Formula  System  Method  Remark  Bond dissociation energy at 0 K [eV]
gas-phase dissociation AlH3(thf) → AlH3 + THF  thf: tetrahydrofuran  PBE0-D3(BJ)//ωB97X-D3(BJ)  not checked against measurements  1.04
reaction NiO2(g) → NiO(g) + O(g)  -  ωB97M-V//ωB97X-D3(BJ)  not checked against measurements; a ground state's spin is unsure  3.00
gas-phase dissociation TeCl(OEt) → Te(OEt) + Cl  -  PBE0-D3(BJ)//ωB97X-D3(BJ)  not checked against measurements  2.77
gas-phase dissociation HfI(NMe2) → HfI + NMe2  -  PBE0-D3(BJ)//ωB97X-D3(BJ)  not checked against measurements  4.14